Computed values

Compound; System; Theory; Remark; Result
a-InGaZnO4 at a low density of 4.75 g/cm³; "In atom (neighbours O at 2.07, 2.07, 2.11 and 2.20 Å; nearest metal Ga at 3.21 Å; 2.62 Å from the defect) at an O vacancy (charge +2; the missing O was bonded to 3 In; nearest metals In at 2.4 Å, In at 2.6 Å, In at 2.9 Å, Zn at 3.1 Å and In at 4.0 Å)"; LAK ΔSCF on r2SCAN geometries; "not checked against measurements; a learned potential made the glass; without the cell's charged background, about 0.2 eV higher per unit of positive charge"; core-level In 3d binding-energy shift (relative to its element's mean in the defect-free film) 0.73 eV
c-In2O3; (V_O–V_O) defect complex, charge +2, atom: In with 4 O at 2.22 to 2.29 Å, 2.0 Å from the defect; PBEsol ΔSCF on r2SCAN geometries; "such values missed their lab check, which had only other elements; less sure, as charge may have moved towards the hole"; "core-level In 3d binding-energy shift (relative to the same site in the perfect crystal) 0.43 eV; core-level In 3d binding-energy shift (relative to the mean over In's sites in the perfect crystal) 0.44 eV"
amorphous 5:1:3 indium-gallium-zinc oxide; "In atom (neighbours O at 2.06, 2.13, 2.15, 2.17 and 2.20 Å; nearest metal In at 3.19 Å; 2.5 Å from the defect) at interstitial H (charge +1; as a hydroxyl; nearest metals In at 2.5 Å, In at 2.7 Å, Zn at 2.8 Å, In at 2.9 Å and In at 3.0 Å)"; HSE06 ΔSCF on r2SCAN geometries; "not checked against measurements; a learned potential made the glass; without the cell's charged background, about 0.2 eV higher per unit of positive charge"; core-level In 3d binding-energy shift (relative to its element's mean in the defect-free film) 0.34 eV
amorphous In-Ga oxide (In:Ga = 1:1); "In atom (neighbours O at 2.08, 2.15, 2.16, 2.24, 2.25 and 2.31 Å; nearest metal In at 3.17 Å), defect-free, quenched sample 3"; HSE06 ΔSCF on r2SCAN geometries; "not checked against measurements; a learned potential made the glass"; core-level In 3d binding-energy shift (relative to its element's mean in the defect-free film) -0.12 eV
amorphous In-Ga-Zn oxide (In:Ga:Zn = 4:2:3); "In atom (neighbours O at 2.01, 2.03, 2.11 and 2.11 Å; nearest metal Zn at 3.20 Å; 2.57 Å from the defect) at an O vacancy (charge +2; the missing O was bonded to 2 In and 1 Zn; nearest metals Zn at 2.0 Å, In at 2.4 Å, In at 2.6 Å, In at 3.1 Å and Zn at 3.1 Å)"; LAK ΔSCF on r2SCAN geometries; "not checked against measurements; a learned potential made the glass; without the cell's charged background, about 0.2 eV higher per unit of positive charge"; core-level In 3d binding-energy shift (relative to its element's mean in the defect-free film) 0.61 eV
amorphous Al2O3 on amorphous InGaZnO4; "In atom (bonded to 5 O at 2.10 to 2.21 Å; 6.6 Å into the amorphous InGaZnO4 from the interface) in a stack"; HSE06 ΔSCF; "atoms' shifts narrowly missed their lab check; one small model of the interface"; core-level In 3d binding-energy shift (relative to the mean line inside the amorphous InGaZnO4) -0.19 eV
amorphous 3:1:2 indium-gallium-zinc oxide; "In atom (with a share of the trapped electrons; neighbours O at 2.08, 2.11, 2.24 and 2.27 Å; nearest metal In at 2.81 Å; 5.21 Å from the defect) at interstitial H (charge -1; as a hydroxyl; nearest metals In at 2.6 Å, In at 2.6 Å, Ga at 2.7 Å, Zn at 2.8 Å and In at 3.1 Å)"; LAK ΔSCF on r2SCAN geometries; "not checked against measurements; a learned potential made the glass; it may ionize in a larger cell; metals trap two of the electrons, and in HSE06 such forms are almost never as stable as charge +1; without the cell's charged background, about 0.2 eV higher per unit of positive charge"; core-level In 3d binding-energy shift (relative to its element's mean in the defect-free film) -0.31 eV
amorphous In-Zn-O with In:Zn = 1:1; "In atom (neighbours O at 2.12, 2.12, 2.12, 2.18, 2.28 and 2.62 Å; nearest metal Zn at 3.24 Å), pristine structure from quench run 3"; LAK ΔSCF on r2SCAN geometries; "not checked against measurements; a learned potential made the glass"; core-level In 3d binding-energy shift (relative to its element's mean in the defect-free film) 0.39 eV
amorphous In-Ga-O with In:Ga = 3:1; "In atom (with a share of the trapped electrons; neighbours O at 2.12, 2.12, 2.20 and 2.30 Å; nearest metal In at 2.84 Å; 4.92 Å from the defect) at interstitial H (charge -1; as a hydroxyl; nearest metals In at 2.6 Å, In at 2.7 Å, In at 2.8 Å, In at 2.9 Å and In at 3.1 Å)"; LAK ΔSCF on r2SCAN geometries; "not checked against measurements; a learned potential made the glass; it may ionize in a larger cell; metals trap two of the electrons, and in HSE06 such forms are almost never as stable as charge +1; without the cell's charged background, about 0.2 eV higher per unit of positive charge"; core-level In 3d binding-energy shift (relative to its element's mean in the defect-free film) -0.30 eV
CuAu-type InGaAs2; As_Ga, In and Ga in alternate (001) planes (the real alloy is mostly random), charge +2, atom: In with 4 As at 2.61 to 2.68 Å, 4.2 Å from the defect; HSE06 ΔSCF on r2SCAN geometries; "such values missed their lab check, which had only other elements; one k-point can split like atoms by about 0.3 eV"; core-level In 3d binding-energy shift (relative to the perfect crystal) 0.49 eV
amorphous In-Ga-Zn oxide (In:Ga:Zn = 3:2:1); "In atom (with a share of the trapped electrons; neighbours O at 2.16, 2.21 and 2.46 Å; nearest metal Ga at 3.00 Å; 1.43 Å from the defect) at an O vacancy (charge 0; the missing O was bonded to 3 In and 1 Ga; nearest metals In at 1.4 Å, Ga at 2.1 Å, In at 2.3 Å, In at 2.6 Å and Zn at 3.3 Å)"; HSE06 ΔSCF on r2SCAN geometries; "not checked against measurements; a learned potential made the glass; it may ionize in a larger cell"; core-level In 3d binding-energy shift (relative to its element's mean in the defect-free film) -0.51 eV
amorphous 1:1:2 indium-gallium-zinc oxide; "In atom (with a share of the trapped electrons; neighbours O at 2.14, 2.15 and 2.26 Å; nearest metal Zn at 2.53 Å; 2.33 Å from the defect) at an O vacancy holding one H (charge -1; as H on metal; the missing O was bonded to 1 In, 1 Ga and 2 Zn; nearest metals Zn at 2.1 Å, In at 2.3 Å, Zn at 2.3 Å, Ga at 2.5 Å and Ga at 3.4 Å)"; LAK ΔSCF on r2SCAN geometries; "not checked against measurements; a learned potential made the glass; metals trap two of the electrons, and in HSE06 such forms are almost never as stable as charge +1; includes a lasting rearrangement of the glass; without the cell's charged background, about 0.2 eV higher per unit of positive charge"; core-level In 3d binding-energy shift (relative to its element's mean in the defect-free film) -0.16 eV
amorphous 2:2:1 indium-gallium-zinc oxide; "In atom (with a share of the trapped electrons; neighbours O at 2.06, 2.14, 2.20 and 2.28 Å; nearest metal In at 2.74 Å; 3.97 Å from the defect) at interstitial H (charge -1; as a hydroxyl; nearest metals In at 2.6 Å, Ga at 2.7 Å, In at 2.8 Å, In at 2.9 Å and In at 2.9 Å)"; LAK ΔSCF on r2SCAN geometries; "not checked against measurements; a learned potential made the glass; the structure isn't a minimum in HSE06; metals trap two of the electrons, and in HSE06 such forms are almost never as stable as charge +1; includes a lasting rearrangement of the glass; without the cell's charged background, about 0.2 eV higher per unit of positive charge"; core-level In 3d binding-energy shift (relative to its element's mean in the defect-free film) -0.32 eV
amorphous In-Zn-O with In:Zn = 2:1; "In atom (neighbours O at 2.04, 2.11, 2.21 and 2.36 Å; H at 1.82 Å; nearest metal Zn at 3.10 Å; 1.82 Å from the defect) at interstitial H (charge -1; as H on metal; nearest metals In at 1.8 Å, In at 2.1 Å, In at 2.7 Å, Zn at 3.1 Å and Zn at 3.4 Å)"; LAK ΔSCF on r2SCAN geometries; "not checked against measurements; a learned potential made the glass; usually not the lowest form at this charge; without the cell's charged background, about 0.2 eV higher per unit of positive charge"; core-level In 3d binding-energy shift (relative to its element's mean in the defect-free film) 0.21 eV
amorphous 1:1:4 indium-gallium-zinc oxide; "In atom (neighbours O at 1.97, 2.11, 2.12, 2.23 and 2.26 Å; nearest metal Zn at 3.07 Å), pristine structure from quench run 1"; r2SCAN ΔSCF; "not checked against measurements; a learned potential made the glass"; core-level In 3d binding-energy shift (relative to its element's mean in the defect-free film) -0.31 eV
amorphous 2:1:1 indium-gallium-zinc oxide; "In atom (neighbours O at 2.08, 2.12, 2.18, 2.30, 2.31 and 2.36 Å; nearest metal Ga at 3.01 Å; 2.6 Å from the defect) at interstitial H (charge +1; as a hydroxyl; nearest metals In at 2.6 Å, In at 2.8 Å, Ga at 2.8 Å, In at 2.9 Å and Ga at 3.1 Å)"; HSE06 ΔSCF on r2SCAN geometries; "not checked against measurements; a learned potential made the glass; without the cell's charged background, about 0.2 eV higher per unit of positive charge"; core-level In 3d binding-energy shift (relative to its element's mean in the defect-free film) 0.63 eV
amorphous In-Ga-Zn oxide (In:Ga:Zn = 5:1:6); "In atom (neighbours O at 2.09, 2.18, 2.24, 2.26 and 2.33 Å; H at 1.87 Å; nearest metal In at 3.06 Å; 1.87 Å from the defect) at an O vacancy holding two H (charge 0; as two H on metals; the missing O was bonded to 3 In; nearest metals In at 2.0 Å, In at 2.4 Å, In at 2.5 Å, In at 2.6 Å and In at 3.1 Å)"; LAK ΔSCF on r2SCAN geometries; "not checked against measurements; a learned potential made the glass; includes a lasting rearrangement of the glass"; core-level In 3d binding-energy shift (relative to its element's mean in the defect-free film) 0.09 eV
amorphous SiO2 on amorphous InGaZnO4 (model 2); "In atom (bonded to 5 O at 2.08 to 2.33 Å; 3.6 Å into the amorphous InGaZnO4 from the interface) in a stack"; PBEsol ΔSCF on HSE06 geometries; "atoms' shifts narrowly missed their lab check; one small model of the interface"; "core-level In 3d binding-energy shift (relative to the mean line inside the amorphous InGaZnO4) 0.21 eV; initial-state part of the In 3d shift (relative to the mean line inside the amorphous InGaZnO4) 0.21 eV; final-state (screening) part of the In 3d shift (relative to the mean line inside the amorphous InGaZnO4) 0.00 eV"
amorphous 1:3:6 indium-gallium-zinc oxide; "In atom (with a share of the trapped electrons; neighbours O at 2.16, 2.18, 2.24 and 2.43 Å; nearest metal Zn at 2.60 Å; 5.08 Å from the defect) at interstitial H (charge -1; as a hydroxyl; nearest metals Zn at 2.4 Å, Ga at 2.4 Å, Zn at 2.6 Å, Ga at 2.9 Å and Zn at 3.2 Å)"; r2SCAN ΔSCF; "not checked against measurements; a learned potential made the glass; it may ionize in a larger cell; metals trap two of the electrons, and in HSE06 such forms are almost never as stable as charge +1; without the cell's charged background, about 0.2 eV higher per unit of positive charge"; core-level In 3d binding-energy shift (relative to its element's mean in the defect-free film) -0.67 eV
amorphous 3:1:1 indium-gallium-zinc oxide; "In atom (with a share of the trapped electrons; neighbours O at 2.01, 2.15, 2.17 and 2.36 Å; nearest metal Ga at 2.63 Å; 1.63 Å from the defect) at an O vacancy holding one H (charge -1; as H on metal; the missing O was bonded to 2 In and 2 Zn; nearest metals Ga at 1.6 Å, In at 1.6 Å, Zn at 2.1 Å, Ga at 3.2 Å and Zn at 3.4 Å)"; LAK ΔSCF on r2SCAN geometries; "not checked against measurements; a learned potential made the glass; it may ionize in a larger cell; metals trap two of the electrons, and in HSE06 such forms are almost never as stable as charge +1; without the cell's charged background, about 0.2 eV higher per unit of positive charge"; core-level In 3d binding-energy shift (relative to its element's mean in the defect-free film) -0.84 eV
amorphous Al2O3 on an amorphous In3GaZn2O8 substrate; "In atom (bonded to 5 O at 2.06 to 2.31 Å and 1 F at 2.27 Å; bonded to the added F; 6.6 Å into the amorphous In3GaZn2O8 from the interface) at an O vacancy with added 2 F (charge 0; 6.6 Å into the amorphous In3GaZn2O8 from the interface) in a stack"; HSE06 ΔSCF; "atoms' shifts narrowly missed their lab check; one small model of the interface; includes a wider rearrangement of the stack"; core-level In 3d binding-energy shift (relative to the mean line inside the amorphous In3GaZn2O8 without the defect) 0.04 eV
amorphous HfO2 on amorphous In2O3; "In atom (bonded to 4 O at 2.07 to 2.42 Å and 1 N at 2.10 Å; bonded to the added N; 2.3 Å into the amorphous In2O3 from the interface) at an O vacancy with added NH (charge 0; 1.0 Å into the amorphous In2O3 from the interface) in a stack"; PBEsol ΔSCF on HSE06 geometries; "atoms' shifts narrowly missed their lab check; one small model of the interface"; "core-level In 3d binding-energy shift (relative to the mean line inside the amorphous In2O3 without the defect) -0.28 eV; initial-state part of the In 3d shift (relative to the mean line inside the amorphous In2O3 without the defect) -0.26 eV; final-state (screening) part of the In 3d shift (relative to the mean line inside the amorphous In2O3 without the defect) -0.02 eV"
amorphous HfO2 on an amorphous In3GaZn2O8 substrate; "In atom (bonded to 5 O at 2.04 to 2.23 Å; 2.4 Å from the defect's centre; 2.5 Å into the amorphous In3GaZn2O8 from the interface) at an O vacancy (charge +2; 1.6 Å into the amorphous In3GaZn2O8 from the interface) in a stack"; PBEsol ΔSCF on HSE06 geometries; "atoms' shifts narrowly missed their lab check; one small model of the interface; includes a wider rearrangement of the stack"; "core-level In 3d binding-energy shift (relative to the mean line inside the amorphous In3GaZn2O8 without the defect) 0.43 eV; initial-state part of the In 3d shift (relative to the mean line inside the amorphous In3GaZn2O8 without the defect) 0.46 eV; final-state (screening) part of the In 3d shift (relative to the mean line inside the amorphous In3GaZn2O8 without the defect) -0.03 eV"
amorphous In-Ga oxide (In:Ga = 2:1); "metal with a share of the trapped electrons at interstitial H (charge -1; with two electrons trapped on metals)"; HSE06 ΔSCF on r2SCAN geometries; "not checked against measurements; a learned potential made the glass; without the cell's charged background, about 0.2 eV higher per unit of positive charge; some sites may ionize in a larger cell; some sites aren't minima in HSE06; some sites include a lasting rearrangement of the glass; most sites are probably less stable than at charge +1"; "core-level In 3d binding-energy shift (relative to its element's mean in the defect-free film, mean over 11 sites where that is In) -0.49 eV; core-level In 3d binding-energy shift (relative to its element's mean in the defect-free film, lowest of 11 sites where that is In) -1.10 eV; core-level In 3d binding-energy shift (relative to its element's mean in the defect-free film, highest of 11 sites where that is In) -0.10 eV"